DFT results

Compound	System	Theory	Remark	Result
clean (0001) surface of ruthenium	band of the Mo-F stretch of F bonded to Mo and Ru (mixed with the skeletal bend at Ru bonded to F, Mo and 9 Ru; one mode per cell) at the reacting site after the step MoF6 → MoF5* + F*, supercell cross-section 1.0 nm²	rev-vdW-DF2	such values missed their lab check in r2SCAN+rVV10; the product may have lower forms	harmonic wavenumber 488 cm-1
hydroxylated m-HfO$_{2}$($\bar{1}$11) (2.3 terminal OH and 2.3 μ-OH per nm²)	band of the skeletal bend at C bonded to C and two O (mixed with the skeletal bend at C bonded to C and three F; the lower in wavenumber of 2 such; one mode per cell) at the reacting site after the step OH* + CF3COOH → O2CCF3* + H2O, supercell cross-section 1.3 nm²	r2SCAN+rVV10	such values missed their lab check in r2SCAN+rVV10; the product may have lower forms	harmonic wavenumber 800 cm-1; harmonic wavenumber with D in place of H 798 cm-1